Calculated properties

| compound | symmetry | case | functional | remark | result |
|---|---|---|---|---|---|
| ScN(211) | Fm-3m | 15.6 Å thick slab, stepped cut, 6.36 × 7.79 Å surface cell, topmost Sc atom | r2SCAN meta-GGA | may depend on the slab's thickness | Bader charge 1.70 e; shortest Sc-N distance 1.96 Å |
| Pt(311) | Fm-3m | Pt atom 0.95 Å beneath the outermost atom of a slab with a stepped cut, thickness 15.4 Å, in-plane cell 2.79 Å × 9.24 Å | r2SCAN meta-GGA | a lower, probably false magnetic state was set aside | Bader charge -0.03 e; shortest Pt-Pt distance 2.686 Å |
| TaN(110) | Fm-3m | 15.5 Å slab, a cut that shares one atomic plane's atoms between the two sides, with N outermost on one side and Ta on the other, reconstructed in a cell of 3.11 × 8.79 Å, on the side cut with Ta outermost, for the outermost N atom | r2SCAN meta-GGA | in r2SCAN the structure is unstable, or nearly so, even before it's strained; may depend on the slab's thickness; r2SCAN probably overstates the clean faces' magnetism; the clean faces are a reconstruction, which may need heat to form; the slab may have begun to change phase, so it may depend on the thickness; the slab has begun to turn into another phase | Bader charge -1.51 e; shortest N-Ta distance 1.97 Å |
| InAs(111) | F-43m | 21.2 Å slab with stepped termination, surface cell a = 8.64 Å, b = 8.64 Å, γ = 60°, one of its two surfaces, As site at depth 0.14 Å from the outermost atom | r2SCAN meta-GGA | may depend on the slab's thickness | Bader charge -0.86 e; shortest As-In distance 2.693 Å |